When Au2Al2Se3S (Pm) is calculated with r2SCAN+D3(BJ), the average volume per atom is 24.6 Å^3/atom.